Simulation summary

According to r²SCAN+SOC, monoclinic W3MoSi8 (C2/m, #12) has a DOS within ~0.4 eV of E_F of 0.099 states/eV per atom.
According to DFT-r2SCAN, monoclinic ScAlO3 (Cm, #8) (remark: doubtful) has a harmonic mean of the directional hole effective masses of 2.801 m_0.
At the optB88-vdW level, FeNi4 (C2/m) (remark: doubtful: it includes the strain energy of another functional's geometry) shows a formation energy from the elements of 0.0 eV atom⁻¹.
At the DFT-PBEsol level, orthorhombic CoNi2Si6 (Immm, #71) shows a DOS within ~0.4 eV of E_F of 0.168 states/eV per atom.
According to revPBE+D3(BJ), a sheet of SnGeS2Se2 (Pm) (1 layer) (remark: doubtful) has an E_vac − E_VBM of 5.7 eV.
According to r²SCAN+D3(BJ), a sheet of AgNO2 (Imm2) (2 layers) has an E_vac − E_VBM of 6.6 eV.
At the PBE+D3(BJ) level, the neutral Vac_Se defect (site 3 of 4) in trigonal Hf3TiS4Se4 (P3m1, #156) (48-site supercell) shows a M_tot per cell of 1.999 μ_B and a max. atomic spin moment m_s of 0.464 μ_B.
At the GFN1-xTB (tight binding) level, cubic Al3GaAs4 (P-43m, #215) shows a volume per atom of 22 Å^3/atom.